crystal; space group; case; functional; calculated band gap [eV]
monoclinic Fe4PtMn3; C2/m; with the lattice vectors of Fe4PtPd3; r2SCAN meta-GGA; 0.00
rhombohedral titanium nitride bromide; R-3m; +1.5% biaxial strain parallel to (0001); HSE12; 1.80